We ran DFT-PBEsol on anatase-type ZrO2 (-2% (110) biaxial strain) and found that its lowest optical phonon frequency at Γ (imaginary shown as negative) is 102.7 cm^-1, its one-third of the trace of the high-frequency dielectric tensor is 4.491 and its static refractive index n(0) averaged over directions is 2.119. As measured, unstrained ZrO2 (phase not stated) has an electronic permittivity of 4.8 (refractive index squared) and a refractive index of 2.1 (at 633 nm). When TiCrAlC (#156) (at 2 GPa) is calculated with DFT-PBEsol, the mean atomic volume is 12.0 Å³/atom.